GGA-PBEsol predicts that CNbTi (I4₁md, No. 109) has a formation energy of -0.60 eV atom⁻¹.

MACE-MPA-0 (machine-learned potential) gives COTa₂ (P3m1, No. 156) a formation energy of -0.83 eV atom⁻¹.

PET-OMAD-S (machine-learned potential) predicts that InGa2As3 (I-4m2) has a formation energy of -0.26 eV atom⁻¹.

MS2 gives AsGeMgP (I2₁2₁2₁, No. 24) (remark: doubtful: it includes the strain energy of another functional's geometry) a formation energy of -0.35 eV atom⁻¹.

rVV10 predicts that BrCa₃Cl₂Sb (P4/mmm, No. 123) has a formation energy of -1.98 eV atom⁻¹.

HSE predicts that CaHfSe₃ (P1̄, No. 2) has a formation energy of -1.65 eV atom⁻¹.

WC gives CrNa₂S₄Ti (P2/m, No. 10) (remark: doubtful: it includes the strain energy of another functional's geometry) a formation energy of -1.25 eV atom⁻¹.

GGA-PBEsol gives NbPdRh₂ (P4/mmm, No. 123) a formation energy of -0.49 eV atom⁻¹.

PET-OMat-S (machine-learned potential) predicts that Mg₃Se₇Zn₄ (R3m, No. 160) has a formation energy of -0.93 eV atom⁻¹.

AM05 predicts that Ga₂RuZn (P4/mmm, No. 123) has a formation energy of -0.10 eV atom⁻¹.

PET-MAD-S 1.6 (machine-learned potential) gives AlAsBSb (Pmm2, No. 25) a formation energy of 0.07 eV atom⁻¹.

BLYP gives AgAl₂CaZn (Imm2, No. 44) (remark: doubtful: it includes the strain energy of another functional's geometry) a formation energy of -0.31 eV atom⁻¹.

r²SCAN predicts that Ba₆S₈Sn (Fm3̄m, No. 225) has a formation energy of -2.03 eV atom⁻¹.

GGA-PBEsol gives Co₃IrSc₂ (R3̄m, No. 166) a formation energy of -0.52 eV atom⁻¹.

MACE-MPA-0+D3(BJ) (machine-learned potential) predicts that BiKLi₂ (Pmmn, No. 59) has a formation energy of -0.49 eV atom⁻¹.

HSE gives Bi₂S₄Sr (Cmcm, No. 63) a formation energy of -0.91 eV atom⁻¹.

GGA-PBEsol gives CsLaCdTe3 (Cmcm) a formation energy of -1.13 eV atom⁻¹.

WC predicts that C₂CuGaHf₄ (P6̄m2, No. 187) (remark: doubtful: it includes the strain energy of another functional's geometry) has a formation energy of -0.66 eV atom⁻¹.

GGA-PBEsol gives F₂Mg₄O₃ (C2/m, No. 12) a formation energy of -2.95 eV atom⁻¹.

GGA-PBEsol predicts that CGeSi₆Sn₂ (Cm, No. 8) has a formation energy of 0.29 eV atom⁻¹.

r2SCAN+D3(BJ) gives CsGe₂H₆Na (Pm, No. 6) (remark: doubtful: it includes the strain energy of another functional's geometry) a formation energy of -0.13 eV atom⁻¹.

BLYP predicts that Ru₃Ta (Pm3̄m, No. 221) has a formation energy of -0.20 eV atom⁻¹.

rMS-RPBEl gives TaW₂ (Cmme, No. 67) (remark: doubtful: it includes the strain energy of another functional's geometry) a formation energy of -0.04 eV atom⁻¹.

revTPSS gives Cd₂Pb₂S₃Te (R3m, No. 160) (remark: doubtful: it includes the strain energy of another functional's geometry) a formation energy of -0.36 eV atom⁻¹.